DFT results

crystal & case & theory & remark & Bader charge of the Sc atom [e] & total Bader charge of the ligands [e] & outward displacement of the Sc atom [Å] & length of the Sc atom's shortest bond to the surface [Å] & number of the Sc atom's remaining bonds to the surface \\
\hline
(111)-oriented bixbyite Sc$_2$O$_3$ with a clean surface & top Sc atom (originally bonded to 5 O) carrying 1 Me2amd (the surface has 1 H on its O atoms; Me2amd = N,N'-dimethylacetamidinate), 1.67 nm² cell & r²SCAN+rVV10 & a state may be metastable & 2.10 & -0.74 & 0.08 & 2.03 & 5 \\